Simulation summary

Within one-shot HSE06 on r2SCAN+rVV10 orbitals and geometries, an unsupported 10-cation-layer (111) slab cleaved from ferroelectric o-Hf$_{0.5}$Zr$_{0.5}$O$_2$ (Pca21) (spontaneous polarization along c, Hf/Zr/Hf/Zr plane sequence, 4 H$_2$O/45 Å² adsorbed on each face, 1 H⁺/45 Å² shifted from the + face to the − face) (remark: this method missed its lab check; some molecules are loosely bound and turn easily; sensitive to the arrangement of H; the k-mesh can miss a band edge) is found to have an ionisation energy (from the bulk band edge, polarization's positive face) of 6.63 eV and an ionisation energy (from the bulk band edge, polarization's negative face) of 5.78 eV. An O atom (bonded to 4 In; 3.48 Å from the defect) at interstitial H (charge -1; as H on metal; nearest metals In at 1.8 Å, In at 2.3 Å, In at 2.4 Å, In at 3.6 Å and In at 3.7 Å) in a-In-Zn-O (cation ratio In:Zn = 5:1) was studied in LAK on r2SCAN geometries (remark: such values missed their lab check; a learned potential made the glass; usually not the lowest form at this charge; includes a lasting rearrangement of the glass), where its quadrupole coupling C_Q of ¹⁷O equals 1.79 MHz.